DFT results

Crystal	Symmetry	System	Method	Result
AlCo3Nb2	P4/mmm, tetragonal	ε_biax = +4.5% in the (110) plane	r²SCAN	density of states within about 0.2 eV of the Fermi level 0.855 states/eV per atom; energy relative to the unstrained cell 37.91 meV/atom; mean in-plane stress, positive in tension 9.817 GPa
MgIn2Se4	I-4	-	HSE03	theoretical band gap 2.16 eV
AlPbRh4Sc2	P4/mmm, tetragonal	-	HSEsol	theoretical band gap 0.00 eV
WTa3S6	R3, rhombohedral	+2.4% [11-20] uniaxial strain, lateral dimensions fixed	GGA-PBEsol	density of states within about 0.2 eV of the Fermi level 0.535 states/eV per atom; energy relative to the unstrained cell 5.215 meV/atom; uniaxial stress, positive in tension 3.942 GPa